hexagonal Ag₃C in P6₃22
functional: PET-OMat-S (machine-learned potential)
heat of formation: 0.93 eV atom⁻¹